Simulation summary

TaMnNiRh5 [#47] by LDA (remark: doubtful: it includes the strain energy of another functional's geometry) -> mixing enthalpy with respect to P4/mmm TaMnRh6 and P4/mmm TaMnNi6 11.07 meV atom⁻¹